{"compound": "Hf on Zn's site near the interface of amorphous HfO2 on amorphous InGaZn4O7", "system": "2.1 Å into the amorphous InGaZn4O7 from interface 1", "method": "HSE06 hybrid DFT", "remark": "one site in one model; shallow levels aren't counted", "equilibrium charge state over the entire bandgap of amorphous InGaZn4O7 [e]": 2}
{"compound": "Sn_Zn with added H near the a-Al2O3/a-InGaZn4O7 interface", "system": "6.8 Å into the amorphous InGaZn4O7 from interface 1", "method": "r2SCAN meta-GGA", "remark": "one site in one model; shallow levels aren't counted", "equilibrium charge state over the entire bandgap of amorphous InGaZn4O7 [e]": 3}